First-principles data

rev-vdW-DF2 run on rhombohedral antimony(III) telluride in R-3m, no. 166, tetradymite structure, uniaxial tension along [2-1-10], other stresses relaxed (remark: past the first instability in r2SCAN+rVV10) finished: tensile Cauchy stress σ at a strain of 22.5% = 6.12 GPa, tensile Cauchy stress σ at a strain of 23.8% = 6.06 GPa, tensile Cauchy stress σ at a strain of 25% = 5.90 GPa
PBEsol run on cubic beryllium selenide in F-43m, no. 216, tensile loading in the [111] direction, uniaxial stress state finished: tensile Cauchy stress σ at a strain of 1% = 1.55 GPa, tensile Cauchy stress σ at a strain of 2.5% = 3.76 GPa, tensile Cauchy stress σ at a strain of 5% = 7.15 GPa, tensile Cauchy stress σ at a strain of 7.5% = 10.0 GPa, tensile Cauchy stress σ at a strain of 10% = 12.3 GPa, tensile Cauchy stress σ at a strain of 12.5% = 13.7 GPa
r2SCAN run on ZnO in P63mc, wurtzite structure, in tension along [10-11], other stresses relaxed finished: tensile Cauchy stress σ at a strain of 1% = 1.12 GPa, tensile Cauchy stress σ at a strain of 2.5% = 2.83 GPa, tensile Cauchy stress σ at a strain of 5% = 5.81 GPa, tensile Cauchy stress σ at a strain of 7.5% = 9.05 GPa, tensile Cauchy stress σ at a strain of 10% = 12.4 GPa, tensile Cauchy stress σ at a strain of 12.5% = 15.7 GPa
PBEsol run on FeAl in Pm-3m, in tension along [111], other stresses relaxed (remark: past the first instability in r2SCAN) finished: tensile Cauchy stress σ at a strain of 17.5% = 29.4 GPa, tensile Cauchy stress σ at a strain of 20% = 29.8 GPa, tensile Cauchy stress σ at a strain of 22.5% = 30.0 GPa, tensile Cauchy stress σ at a strain of 25% = 30.0 GPa, tensile Cauchy stress σ at a strain of 27.5% = 29.8 GPa, tensile Cauchy stress σ at a strain of 30% = 29.4 GPa
RPBE run on cubic ruthenium monosilicide in Pm-3m, no. 221, uniaxial tension along [100] superimposed on a constant hydrostatic pressure of 4 GPa, other stress components relaxed, stress and strain relative to the hydrostatic state finished: tensile Cauchy stress σ at a strain of 1% = 4.31 GPa, tensile Cauchy stress σ at a strain of 2.5% = 10.3 GPa, tensile Cauchy stress σ at a strain of 5% = 19.0 GPa, tensile Cauchy stress σ at a strain of 7.5% = 24.9 GPa
r2SCAN run on tungsten in Im-3m, no. 229, ordered Rh-for-W substitution (1 per 16 W sites), uncharged W15Rh ordered cell, symmetry Pm-3m, pulled along [100] under uniaxial stress finished: tensile Cauchy stress σ at a strain of 1% = 3.78 GPa, tensile Cauchy stress σ at a strain of 2.5% = 8.90 GPa, tensile Cauchy stress σ at a strain of 5% = 15.9 GPa, tensile Cauchy stress σ at a strain of 7.5% = 21.2 GPa, tensile Cauchy stress σ at a strain of 10% = 24.3 GPa, tensile Cauchy stress σ at a strain of 12.5% = 25.7 GPa
RPBE run on cubic ruthenium metal in Fm-3m, no. 225, uniaxial deformation normal to the (111) planes, Poisson effect suppressed (remark: past the first instability in r2SCAN) finished: tensile Cauchy stress σ at a strain of 24% = 46.5 GPa
RPBE run on BeO in P63mc, wurtzite structure, in tension along [10-10], other stresses relaxed finished: tensile Cauchy stress σ at a strain of 1% = 3.70 GPa, tensile Cauchy stress σ at a strain of 2.5% = 8.99 GPa, tensile Cauchy stress σ at a strain of 5% = 17.1 GPa, tensile Cauchy stress σ at a strain of 7.5% = 24.1 GPa, tensile Cauchy stress σ at a strain of 10% = 29.4 GPa, tensile Cauchy stress σ at a strain of 12.5% = 31.8 GPa
RPBE run on tetragonal titania in P4_2/mnm, no. 136, rutile-type, pulled along [001] with all other stress components at zero (remark: past the first instability in r2SCAN) finished: tensile Cauchy stress σ at a strain of 30% = 41.4 GPa, tensile Cauchy stress σ at a strain of 32.5% = 41.8 GPa, tensile Cauchy stress σ at a strain of 35% = 41.8 GPa, tensile Cauchy stress σ at a strain of 37.5% = 41.6 GPa, tensile Cauchy stress σ at a strain of 40% = 41.2 GPa, tensile Cauchy stress σ at a strain of 42.5% = 40.6 GPa
r2SCAN run on hexagonal hafnium diboride in P6/mmm, no. 191, AlB2 prototype, [0001] tensile loading, all other stresses zero finished: tensile Cauchy stress σ at a strain of 15% = 44.8 GPa, tensile Cauchy stress σ at a strain of 17.5% = 48.8 GPa, tensile Cauchy stress σ at a strain of 20% = 52.0 GPa, tensile Cauchy stress σ at a strain of 22.5% = 54.6 GPa, tensile Cauchy stress σ at a strain of 25% = 56.7 GPa, tensile Cauchy stress σ at a strain of 27.5% = 58.0 GPa
r2SCAN run on cubic cobalt in Fm-3m, no. 225, tensile loading in the [111] direction, uniaxial stress state finished: tensile Cauchy stress σ at a strain of 1% = 4.05 GPa, tensile Cauchy stress σ at a strain of 2.5% = 9.61 GPa, tensile Cauchy stress σ at a strain of 5% = 17.5 GPa, tensile Cauchy stress σ at a strain of 7.5% = 24.2 GPa, tensile Cauchy stress σ at a strain of 10% = 29.7 GPa
RPBE run on Mo in Im-3m, ordered alloy with S on 1 of 16 Mo sites, neutral Mo15S cell of symmetry P4mm, in tension along [100], other stresses relaxed (remark: the cell distorts with no load, and only one orientation of that was followed) finished: tensile Cauchy stress σ at a strain of 15% = 18.3 GPa, tensile Cauchy stress σ at a strain of 17.5% = 18.1 GPa, tensile Cauchy stress σ at a strain of 20% = 17.2 GPa